Q: What does r2SCAN meta-GGA give for Ag2KGeF8 (No. 2)?
A: The spacing between the uppermost valence band and the next one of like spin is 0.18 eV.

Task: estimate the r2SCAN meta-GGA result for CaAg3In3 (Pmmn).
Answer: ε2^inter(3 eV) 8.8 and ε2^inter(5 eV) 3.2

Task: estimate the r2SCAN meta-GGA result for Pt2NdSi2 (No. 129).
Answer: shortest Pt–Si distance 2.44 Å and shortest Nd–Si distance 3.21 Å

Task: estimate the r²SCAN+U result for MnCa4O5 (No. 87).
Answer: mean Bader effective charge QB of Ca 1.52 e, mean Bader effective charge QB of Mn 1.44 e and mean Bader effective charge QB of O -1.51 e

Q: What does r2SCAN meta-GGA give for SnPdNiMg (No. 216)?
A: The cell volume per atom is 16 Å^3/atom.

Task: estimate the HSE06 hybrid DFT result for GaBa4ON3 (No. 61).
Answer: calculated electronic band gap 2.2 eV

Task: estimate the HSE06 hybrid DFT result for Ca2SeF2 (No. 139).
Answer: calculated smallest direct gap 4.09 eV and calculated Eg^SOC 3.66 eV

Q: What does r2SCAN meta-GGA give for SrNi12Si6 (R-3m)?
A: The unscreened Drude plasma frequency ħω_p is 2.90 eV, the minimum unscreened ħω_p over polarizations is 2.72 eV, the lowest plasmon energy is 17.51 eV, the negative of the ratio of the real to the imaginary part of the permittivity at 633 nm is 0.15, the αs (opaque sample) is 44 % and the luminous transmittance of a 10 nm thick film is 32 %.